First-principles data

Cl₂ILa₄Pb₂ (#164) by isotropic Eliashberg theory in r²SCAN => superconducting temperature by isotropic Eliashberg theory 0.0 K
eta-Hf₃N₂ by isotropic Eliashberg theory in r²SCAN => superconducting temperature by isotropic Eliashberg theory 0.0 K
NOTi₃ (#12), spin-orbit: if heavy by isotropic Eliashberg theory in r²SCAN => superconducting temperature by isotropic Eliashberg theory 4.6 K
N₃SiTi₄ (#194) by isotropic Eliashberg theory in r²SCAN => superconducting temperature by isotropic Eliashberg theory 6.7 K
AlN₂Zr₃ (#194) by isotropic Eliashberg theory in r²SCAN => superconducting temperature by isotropic Eliashberg theory 1.4 K
Bi₄Sc₅Se (#12), spin-orbit: if heavy by Eliashberg theory (on r²SCAN's linear response, with PBEsol's spin-orbit correction) => superconducting temperature by isotropic Eliashberg theory 0.0 K, superconducting temperature by anisotropic Eliashberg theory in r2SCAN, with any correction for spin-orbit coupling 0.0 K, electron-phonon coupling λ 0.22, logarithmic mean energy of the phonons that couple in r2SCAN, with any correction for spin-orbit coupling 15.8 meV, Sommerfeld coefficient γ in r2SCAN, with any correction for spin-orbit coupling 9.56 mJ/(mol K²), product of λ and the phonons' mean square energy in r2SCAN, with any correction for spin-orbit coupling 74 meV²
C₂HoNi (#38) by isotropic Eliashberg theory in r²SCAN => superconducting temperature by isotropic Eliashberg theory 2.5 K
Hf₃MgN₄ (#139), spin-orbit: if heavy by Eliashberg theory (on r²SCAN's linear response, with PBEsol's spin-orbit correction) => superconducting temperature by isotropic Eliashberg theory 3.8 K, superconducting temperature by anisotropic Eliashberg theory in r2SCAN, with any correction for spin-orbit coupling 3.9 K, electron-phonon coupling λ 0.58, logarithmic mean energy of the phonons that couple in r2SCAN, with any correction for spin-orbit coupling 27.5 meV, Sommerfeld coefficient γ in r2SCAN, with any correction for spin-orbit coupling 5.93 mJ/(mol K²), London penetration depth without defects in r2SCAN, with any correction for spin-orbit coupling 40 nm
Al₄CoSr (#51) by isotropic Eliashberg theory in r²SCAN => superconducting temperature by isotropic Eliashberg theory 0.0 K
pyrite-type copper disulfide by isotropic Eliashberg theory in r²SCAN => superconducting temperature by isotropic Eliashberg theory 1.5 K [experimental value: superconducting temperature 1.51 K (pyrite)]
Ca₂O₃Y (#71) by isotropic Eliashberg theory in r²SCAN => superconducting temperature by isotropic Eliashberg theory 0.4 K
AgAs₂Ca (#62) by isotropic Eliashberg theory in r²SCAN => superconducting temperature by isotropic Eliashberg theory 1.9 K
N₃Sc₂Ti₂ (#12) by isotropic Eliashberg theory in r²SCAN => superconducting temperature by isotropic Eliashberg theory 0.2 K
CaNi₅Si₂ (#71) by isotropic Eliashberg theory in PBEsol => superconducting temperature by isotropic Eliashberg theory 0.0 K
HfIn₂Zr₉ (#47), spin-orbit: if heavy by Eliashberg theory (on r²SCAN's linear response, with PBEsol's spin-orbit correction) => superconducting temperature by isotropic Eliashberg theory 6.6 K, superconducting temperature by anisotropic Eliashberg theory in r2SCAN, with any correction for spin-orbit coupling 6.9 K, electron-phonon coupling λ 0.87, logarithmic mean energy of the phonons that couple in r2SCAN, with any correction for spin-orbit coupling 12.9 meV, Sommerfeld coefficient γ in r2SCAN, with any correction for spin-orbit coupling 61.19 mJ/(mol K²), London penetration depth without defects 84 nm
GeHfTi₂ (#63) by isotropic Eliashberg theory in r²SCAN => superconducting temperature by isotropic Eliashberg theory 0.2 K
CaGe₂Ni (#63) by isotropic Eliashberg theory in r²SCAN => superconducting temperature by isotropic Eliashberg theory 0.4 K
S₄Sc₃ (#139) by isotropic Eliashberg theory in r²SCAN => superconducting temperature by isotropic Eliashberg theory 0.0 K